trigonal Nb2W (No. 164), neutral antisite W on the Nb sublattice (W_Nb), +1% equibiaxial strain in (0001) ∥ cubic {111}, supercell size: 27 atoms, μ at the W-rich limit by r2SCAN (remark: doubtful: it includes the strain energy of another functional's geometry) -> ΔEf -0.05 eV
cubic Cd4S3Se (No. 215), neutral Se vacancy (V_Se), 32-atom cell, chemical potentials of the pure elements by PET-OMAD-S (machine-learned potential) -> ΔEf 2.66 eV